First-principles data

PW6B95-D3(BJ)//ωB97X-D3(BJ) gives the product adduct in the gas-phase ligand-exchange reaction of TaHCl4 with AlH3 to give TaH2Cl3 and AlH2Cl (singlet) (remark: not checked against measurements) an enthalpy at 298 K relative to the separated reactants of -160.9 kJ/mol. r2SCAN-D4//ωB97X-D3(BJ) gives an intermediate of the gas-phase ligand exchange TaBr5 + Al(N(CH3)2)3 → Ta(N(CH3)2)Br4 + Al(N(CH3)2)2Br (singlet, with both the old and the new bonds) (remark: not checked against measurements) an enthalpy at 298 K relative to the separated reactants of -121.9 kJ/mol. r2SCAN-D4//ωB97X-D3(BJ) gives the Ti(NH2)I3···NH3 precursor complex on the gas-phase protolysis pathway to Ti(NH2)2I2 + HI (singlet) (remark: not checked against measurements) an enthalpy at 298 K relative to the separated reactants of -64.0 kJ/mol. PW6B95-D3(BJ)//ωB97X-D3(BJ) predicts that the post-reaction complex of the gas-phase protolysis Ru(OH)2F3 + H2O → Ru(OH)3F2 + HF (doublet) (remark: not checked against measurements) has an enthalpy at 298 K relative to the separated reactants of -73.2 kJ/mol. PW6B95-D3(BJ)//ωB97X-D3(BJ) gives the product complex of the gas-phase silylation Ni(Me-amd)2 + SiH4 → Ni(Me-amd)(SiH3) + HMe-amd (singlet; HMe-amd: N,N'-dimethylacetamidine, Me-amd: N,N'-dimethylacetamidinate) (remark: not checked against measurements) an enthalpy at 298 K relative to the separated reactants of -35.4 kJ/mol. r2SCAN-D4//ωB97X-D3(BJ) gives the reactant complex of the gas-phase abstraction Rh(MeCp)(chd) + CH3 → Rh(cyclo[CH2CHCHCHCHCH])(MeCp) + CH4 (doublet; chd: 1,3-cyclohexadiene) (remark: not checked against measurements) an enthalpy at 298 K relative to the separated reactants of -24.6 kJ/mol. PW6B95-D3(BJ)//ωB97X-D3(BJ) gives the W(OH)Cl4···H2O precursor complex on the gas-phase protolysis pathway to W(OH)2Cl3 + HCl (doublet) (remark: not checked against measurements; strong spin-orbit coupling is left out) an enthalpy at 298 K relative to the separated reactants of -62.2 kJ/mol.